At the r2SCAN+rVV10 level, a wurtzite AlN(0001) film sandwiched between two Ag(001) electrodes under short-circuit boundary conditions (8 cation planes in the film, lattice mismatch taken up by straining the fcc silver, sharp-interface monodomain model) (remark: not checked against measurements; the electrode is strained by up to 7.0%; an electrode reconstructed) shows an internal electric field along the film normal (positive along the polarization) of -8.7 MV/cm.

According to r2SCAN+rVV10, a shorted capacitor of polar (Pca21) ZrO2 (001) between Ti(0001) electrodes (8 cation planes thick, hcp Ti strained to fit the film, abrupt single-domain model, polarization counted from cubic fluorite) (remark: not checked against measurements; the film became distorted at an interface) has an internal electric field along the film normal (positive along the polarization) of -1.9 MV/cm.

According to LDA on r2SCAN+rVV10 geometries, a shorted capacitor of polar (Pca21) ZrO2 (001) between Mo(110) electrodes (8 cation planes thick, bcc Mo strained to fit the film, abrupt single-domain model, polarization counted from cubic fluorite, with 1/2 O removed and 1/2 N added for each outermost cation at its top interface, polarized away from the top interface) (remark: not checked against measurements) has an internal electric field along the film normal (positive along the polarization) of 0.5 MV/cm.

According to PBEsol in Quantum ESPRESSO on r2SCAN+rVV10 geometries, a short-circuited metal-ferroelectric-metal stack of orthorhombic Pca2_1 Hf₀.₅Zr₀.₅O₂(001) with SrO-terminated SrVO₃(001) on both sides (8 cation planes thick, ordered alloy, cubic perovskite SrVO3 strained to fit the film, abrupt single-domain model, polarization counted from cubic fluorite) (remark: not checked against measurements; the electrode is strained by up to 6.8%; sensitive to spin) has an internal electric field along the film normal (positive along the polarization) of 4.2 MV/cm.

According to LDA on r2SCAN+rVV10 geometries, a shorted capacitor of tetragonal (P4mm) KNbO3 (001) between Ni-ended NiAl(001) electrodes (16 cation planes thick, ending in NbO2 below and KO above, CsCl-type NiAl strained to fit the film, abrupt single-domain model, polarized toward the top interface) (remark: not checked against measurements; sensitive to the k-mesh; carriers spilled into the film in r2SCAN+rVV10, so barriers and fields reflect a pinned band edge, not the interface) has an internal electric field along the film normal (positive along the polarization) of -0.3 MV/cm.

At the r2SCAN+rVV10 level, a wurtzite-type AlN(0001) capacitor with Ti-terminated TiN(111) electrodes at zero bias (8 cation planes thick, rock-salt TiN strained to fit the film, abrupt single-domain model, with 1/3 N removed for each outermost cation at its top interface, polarized away from the top interface) (remark: not checked against measurements) shows an internal electric field along the film normal (positive along the polarization) of 7.3 MV/cm.

At the PBEsol on r2SCAN+rVV10 geometries level, the TiN/o-Hf₀.₅Zr₀.₅O₂/TiN stack in short circuit ((001)-oriented Pca2_1 film, Ti-terminated (111) electrodes) (8 cation planes thick, ordered alloy, rock-salt TiN strained to fit the film, abrupt single-domain model, polarization counted from cubic fluorite, with 1 O added for each outermost cation at its top interface, polarized away from the top interface) (remark: not checked against measurements; the film became distorted at an interface) shows an internal electric field along the film normal (positive along the polarization) of -5.9 MV/cm.

According to r2SCAN+rVV10, a shorted capacitor of polar (Pca21) Hf0.5Zr0.5O2 (001) between Mo(110) electrodes (8 cation planes thick, ordered alloy, bcc Mo strained to fit the film, abrupt single-domain model, polarization counted from cubic fluorite, with Ta in place of all the outermost cations and 1/2 O added for each outermost cation at its top interface, polarized away from the top interface) (remark: not checked against measurements) has an internal electric field along the film normal (positive along the polarization) of -3.6 MV/cm.

According to TASK on r2SCAN+rVV10 geometries, a shorted capacitor of wurtzite Al0.67Sc0.33N (0001) between Pd(110) electrodes (8 cation planes thick, ordered alloy with zigzag chains of the rarer cation, fcc Pd strained to fit the film, abrupt single-domain model) (remark: not checked against measurements; the electrode is strained by up to 5.6%; an electrode reconstructed) has an internal electric field along the film normal (positive along the polarization) of -5.1 MV/cm.

According to PBEsol on r2SCAN+rVV10 geometries, the TaN/o-Hf₀.₅Zr₀.₅O₂/TaN stack in short circuit ((001)-oriented Pca2_1 film, Ta-terminated (111) electrodes) (abrupt-interface monodomain model, ordered alloy 8 cation planes thick, TaN (rock salt) epitaxially strained to the film, P vs. cubic fluorite, added H coverage of 1/2 per outermost cation at the upper interface, P toward the upper interface) (remark: not checked against measurements; an electrode reconstructed) has an internal electric field along the film normal (positive along the polarization) of 0.1 MV/cm.

At the PBEsol on r2SCAN+rVV10 geometries level, the TiN/o-HfO₂/TiN stack in short circuit ((001)-oriented Pca2_1 film, Ti-terminated (111) electrodes) (8 cation planes thick, rock-salt TiN strained to fit the film, abrupt single-domain model, polarization counted from cubic fluorite, with 1/2 O removed for each outermost cation at its top interface, polarized toward the top interface) (remark: not checked against measurements) shows an internal electric field along the film normal (positive along the polarization) of -2.8 MV/cm.

According to RPBE on r2SCAN+rVV10 geometries, (001)-oriented polar orthorhombic ZrO₂ (space group Pca2_1) between short-circuited (110)-oriented tungsten electrodes (8 cation layers in the film, W (bcc, Im-3m) strained to the film's in-plane lattice, sharp-interface monodomain model, P defined with respect to cubic fluorite) (remark: not checked against measurements) has an internal electric field along the film normal (positive along the polarization) of 1.9 MV/cm.

According to PBEsol in Quantum ESPRESSO on r2SCAN+rVV10 geometries, a shorted capacitor of polar (Pca21) ZrO2 (001) between LaO-ended LaNiO3(001) electrodes (8 cation planes thick, cubic perovskite LaNiO3 strained to fit the film, abrupt single-domain model, polarization counted from cubic fluorite) (remark: not checked against measurements; the electrode is strained by up to 5.7%; an electrode reconstructed) has an internal electric field along the film normal (positive along the polarization) of -1.9 MV/cm.

At the RPBE on r2SCAN+rVV10 geometries level, a Pca2_1 Hf₀.₅Zr₀.₅O₂(001) ferroelectric capacitor with Si-terminated CoSi₂(001) electrodes under short-circuit boundary conditions (8 cation planes thick, ordered alloy, fluorite-type CoSi2 strained to fit the film, abrupt single-domain model, polarization counted from cubic fluorite, with 1/2 N added for each outermost cation at its top interface, polarized toward the top interface) (remark: not checked against measurements; the electrode is strained by up to 5.1%) shows an internal electric field along the film normal (positive along the polarization) of -2.4 MV/cm.

At the r2SCAN+rVV10 level, (001)-oriented polar orthorhombic HfO₂ (space group Pca2_1) between short-circuited (110)-oriented tungsten electrodes (8 cation planes thick, bcc W strained to fit the film, abrupt single-domain model, polarization counted from cubic fluorite, with 1 O added for each outermost cation at its top interface, polarized away from the top interface) (remark: not checked against measurements) shows an internal electric field along the film normal (positive along the polarization) of 1.0 MV/cm.

At the RPBE on r2SCAN+rVV10 geometries level, a wurtzite Al₀.₆₇Sc₀.₃₃N(0001) film sandwiched between two W(110) electrodes under short-circuit boundary conditions (8 cation planes thick, ordered alloy with zigzag chains of the rarer cation, bcc W strained to fit the film, abrupt single-domain model, with 1/3 N added for each outermost cation at its top interface, polarized away from the top interface) (remark: not checked against measurements) shows an internal electric field along the film normal (positive along the polarization) of 1.4 MV/cm.

According to LDA on r2SCAN+rVV10 geometries, a shorted capacitor of wurtzite ZnO (0001) between Ag(111) electrodes (8 cation planes thick, fcc Ag strained to fit the film, abrupt single-domain model) (remark: not checked against measurements; sensitive to the k-mesh; a band edge is near the Fermi level in r2SCAN+rVV10, so carriers may spill into the film) has an internal electric field along the film normal (positive along the polarization) of -1.6 MV/cm.

According to PBEsol on r2SCAN+rVV10 geometries, a shorted capacitor of wurtzite Zn0.67Mg0.33O (0001) between Ta-ended TaC(111) electrodes (8 cation planes thick, ordered alloy with zigzag chains of the rarer cation, rock-salt TaC strained to fit the film, single domain) (remark: not checked against measurements; an interface reacted; a band edge is near the Fermi level in r2SCAN+rVV10, so carriers may spill into the film) has an internal electric field along the film normal (positive along the polarization) of -1.2 MV/cm.

At the PBEsol on r2SCAN+rVV10 geometries level, a shorted capacitor of tetragonal (P4mm) BaTiO₃ (001) on SrO-ended SrRuO₃(001) and under Al(001) (17 cation planes terminated by TiO₂, cubic perovskite SrRuO₃ and fcc Al electrodes strained to the film, abrupt, single domain, P pointing away from the top electrode after spontaneous back-switching from the opposite direction) (remark: not checked against measurements; an electrode reconstructed; carriers spilled into the film in r2SCAN+rVV10, so barriers and fields reflect a pinned band edge, not the interface) shows an internal electric field along the film normal (positive along the polarization) of 1.1 MV/cm.

According to LDA on r2SCAN+rVV10 geometries, a wurtzite Al₀.₆₇Sc₀.₃₃N(0001) film sandwiched between two Mo(110) electrodes under short-circuit boundary conditions (8 cation planes thick, ordered alloy with zigzag chains of the rarer cation, bcc Mo strained to fit the film, abrupt single-domain model, with Pt in place of the metal of the electrode's first plane at its top interface, polarized away from the top interface) (remark: not checked against measurements; an electrode reconstructed) has an internal electric field along the film normal (positive along the polarization) of -2.9 MV/cm.

At the LDA on r2SCAN+rVV10 geometries level, ferroelectric orthorhombic (Pca2_1) HfO₂(001) sandwiched between RhAl(110) electrodes under short-circuit conditions (thickness 8 cation planes, CsCl-structured RhAl strained in plane to the ferroelectric, atomically sharp interfaces, monodomain, polarization with respect to the cubic fluorite phase) (remark: not checked against measurements) shows an internal electric field along the film normal (positive along the polarization) of 3.5 MV/cm.

At the LDA on r2SCAN+rVV10 geometries level, ferroelectric orthorhombic (Pca2_1) Hf₀.₅Zr₀.₅O₂(001) sandwiched between ZrN(110) electrodes under short-circuit conditions (8 cation layers, ordered alloy, rock-salt ZrN strained to match the film, abrupt interfaces, single domain, polarization referenced to cubic fluorite) (remark: not checked against measurements; the electrode is strained by up to 6.4%; an electrode reconstructed) shows an internal electric field along the film normal (positive along the polarization) of -1.2 MV/cm.

At the LDA on r2SCAN+rVV10 geometries level, (111)-oriented polar orthorhombic ZrO₂ (space group Pca2_1) between short-circuited (0001)-oriented ruthenium electrodes (6 cation planes thick, hcp Ru strained to fit the film, abrupt single-domain model, polarization counted from cubic fluorite, with 1/2 N added for each outermost cation at its top interface, polarized away from the top interface) (remark: not checked against measurements) shows an internal electric field along the film normal (positive along the polarization) of -0.2 MV/cm.

At the r2SCAN+rVV10 level, (0001)-oriented wurtzite-type Al₀.₇₅Y₀.₂₅N between B-terminated ZrB₂(0001) electrodes at zero bias (single-domain ordered alloy film of 8 cation planes, less abundant cation in zigzag chains, atomically sharp contacts to AlB₂-type ZrB₂ strained to the film) (remark: not checked against measurements; the electrode is strained by up to 5.6%) shows an internal electric field along the film normal (positive along the polarization) of 5.8 MV/cm.

According to RPBE on r2SCAN+rVV10 geometries, a wurtzite Al₀.₆₇Sc₀.₃₃N(0001) film sandwiched between two Pt(111) electrodes under short-circuit boundary conditions (8 cation monolayers, zigzag cation ordering, fcc Pt electrodes strained to the film's in-plane lattice, abrupt single-domain, electrode metal of the first plane at the top interface swapped for Mo, P pointing from the bottom interface toward the top one) (remark: not checked against measurements; an electrode reconstructed) has an internal electric field along the film normal (positive along the polarization) of -1.6 MV/cm.

At the RPBE on r2SCAN+rVV10 geometries level, a shorted capacitor of wurtzite Ga0.67Sc0.33N (0001) between Al-ended NiAl(001) electrodes (8 cation planes thick, ordered alloy with zigzag chains of the rarer cation, CsCl-type NiAl strained to fit the film, abrupt single-domain model) (remark: not checked against measurements) shows an internal electric field along the film normal (positive along the polarization) of 5.2 MV/cm.

According to LDA on r2SCAN+rVV10 geometries, a wurtzite Al₀.₈₆Sc₀.₁₄N(0001) film sandwiched between two Al(111) electrodes under short-circuit boundary conditions (thickness 8 cation planes, cation-ordered alloy (zigzag chains of the less abundant cation), fcc-Al strained in plane to the ferroelectric, atomically sharp interfaces, monodomain) (remark: not checked against measurements; an electrode reconstructed) has an internal electric field along the film normal (positive along the polarization) of 1.2 MV/cm.

At the r2SCAN+rVV10 level, a wurtzite Al₀.₈₆B₀.₁₄N(0001) capacitor with Ru(0001) electrodes under short-circuit boundary conditions (8 cation planes across the film, ordered cation sublattice with zigzag chains of the minority species, film's in-plane lattice imposed on hcp Ru, no domain walls) (remark: not checked against measurements; an interface reacted) shows an internal electric field along the film normal (positive along the polarization) of 3.8 MV/cm.

At the PBEsol on r2SCAN+rVV10 geometries level, (0001)-oriented wurtzite-type Al₀.₈₆Sc₀.₁₄N between N-terminated WN(0001) electrodes at zero bias (single-domain ordered alloy film of 8 cation planes, less abundant cation in zigzag chains, atomically sharp contacts to NiAs-type WN strained to the film) (remark: not checked against measurements; an electrode reconstructed) shows an internal electric field along the film normal (positive along the polarization) of 1.6 MV/cm.

At the RPBE on r2SCAN+rVV10 geometries level, (111)-oriented polar orthorhombic Hf₀.₅Zr₀.₅O₂ (space group Pca2_1) between short-circuited (0001)-oriented ruthenium electrodes (6 cation planes thick, ordered alloy, hcp Ru strained to fit the film, abrupt single-domain model, polarization relative to cubic fluorite, Al replacing the metal in the top electrode's first plane, P pointing toward the top interface) (remark: not checked against measurements) shows an internal electric field along the film normal (positive along the polarization) of -2.1 MV/cm.

According to RPBE on r2SCAN+rVV10 geometries, the Cu(001)/P4mm-PbTiO₃(001)/Cu(001) junction in short circuit (ferroelectric thickness 16 cation layers, lower face TiO₂, upper face PbO, fcc copper contacts strained to match it, ideally abrupt interfaces, one domain, P toward the top contact after switching on its own from the opposite direction) (remark: not checked against measurements; the electrode is strained by up to 8.7%; a band edge is near the Fermi level in r2SCAN+rVV10, so carriers may spill into the film) has an internal electric field along the film normal (positive along the polarization) of -2.1 MV/cm.

At the RPBE on r2SCAN+rVV10 geometries level, a shorted capacitor of tetragonal (P4mm) PbTiO₃ (001) on SrO-ended SrRuO₃(001) and under Ag(001) (17 cation planes, TiO₂-terminated, cubic perovskite SrRuO₃ and fcc Ag electrodes strained to the film, abrupt single-domain model, P down, away from the top interface) (remark: not checked against measurements; the top electrode is strained by up to 5.0%; sensitive to the k-mesh; carriers spilled into the film in r2SCAN+rVV10, so barriers and fields reflect a pinned band edge, not the interface) shows an internal electric field along the film normal (positive along the polarization) of -3.5 MV/cm.